| compound | space group | measured | theory | result |
|---|---|---|---|---|
| Be2CON2 | P63cm | - | r2SCAN+rVV10 | volumetric mass density 2.79 g/cm³; energy relative to competing phases 16 meV/atom; crystal binding energy relative to isolated atoms 6.08 eV per atom |
| Sc2O3 | R-3c | Sc2O3 (Ia-3): cohesive energy = 7.07 eV per atom (heats of formation); Sc2O3 (cubic, Ia-3): density = 3.91 g/cm³ (single crystal) | r2SCAN+rVV10 | volumetric mass density 3.95 g/cm³; crystal binding energy relative to isolated atoms 7.27 eV per atom |
| monoclinic Ru3Bi5 | No. 11 | - | r2SCAN+rVV10 | volumetric mass density 9.88 g/cm³; energy relative to competing phases 204 meV/atom; crystal binding energy relative to isolated atoms 3.90 eV per atom; Fermi-level density of states 0.50 per eV per atom |
| FeAgAl2 | P4/nmm | - | DFT (r2SCAN) | volumetric mass density 6.55 g/cm³; energy relative to competing phases 14 meV/atom; crystal binding energy relative to isolated atoms 3.86 eV per atom; Fermi-level density of states 0.20 per eV per atom |
| trigonal Zn3InBi3 | No. 143 | - | r2SCAN+rVV10 | volumetric mass density 8.33 g/cm³; energy relative to competing phases 19 meV/atom; crystal binding energy relative to isolated atoms 2.18 eV per atom; Fermi-level density of states 0.16 per eV per atom |
| orthorhombic NH4FeMo2O8 | No. 62 | - | r2SCAN+U | volumetric mass density 3.56 g/cm³; energy relative to competing phases 44 meV/atom |
| monoclinic TaCo4Ge4 | No. 12 | - | DFT (r2SCAN) | volumetric mass density 9.98 g/cm³; energy relative to competing phases 236 meV/atom; crystal binding energy relative to isolated atoms 4.70 eV per atom; Fermi-level density of states 0.34 per eV per atom |
| monoclinic GaGe3N5 | No. 6 | - | DFT (r2SCAN) | volumetric mass density 5.44 g/cm³; energy relative to competing phases 41 meV/atom; crystal binding energy relative to isolated atoms 4.50 eV per atom |
| orthorhombic nickel orthosilicate | No. 51 | Ni2SiO4 (olivine, Pnma): density = 4.917 g/cm³ (X-ray density) | r2SCAN+U | volumetric mass density 5.07 g/cm³ |
| rhombohedral Al2C | No. 166 | - | DFT (r2SCAN) | volumetric mass density 2.76 g/cm³; energy relative to competing phases 143 meV/atom; crystal binding energy relative to isolated atoms 4.96 eV per atom; Fermi-level density of states 0.16 per eV per atom |
| monoclinic BaTiAs2 | No. 11 | - | DFT (r2SCAN) | volumetric mass density 5.12 g/cm³; energy relative to competing phases 94 meV/atom; crystal binding energy relative to isolated atoms 4.22 eV per atom |
| Sc2Fe3Si3 | Cmcm | - | DFT (r2SCAN) | volumetric mass density 4.94 g/cm³; energy relative to competing phases 223 meV/atom; crystal binding energy relative to isolated atoms 4.87 eV per atom; Fermi-level density of states 0.63 per eV per atom |